First-principles data

According to r2SCAN, an O atom (bonded to 1 In and 2 Zn; to 1 In, 1 Ga and 2 Zn without the defect; 3.63 Å from the defect) at an O vacancy (charge 0; the missing O was bonded to 2 Ga and 1 Zn; nearest metals In at 2.1 Å, Zn at 2.1 Å, Ga at 2.2 Å, Ga at 2.9 Å and In at 3.2 Å) in InGaZnO<sub>4</sub> in the amorphous phase (remark: not checked against measurements; a learned potential made the glass; with the core hole its sign may differ) has an initial-state O 1s binding energy relative to the average for oxygen in the defect-free film of -0.40 eV and an initial-state O 1s core-level binding energy shift relative to the same atom in the defect-free structure of -0.31 eV.